Calculated properties

Crystal, Space group, System, Theory, V/N [Å³/atom]
CsKS, F-43m, -, MS2, 39.9
WSTe, R3m, at 3 GPa, MACE-MPA-0+D3(BJ) (machine-learned potential), 20.0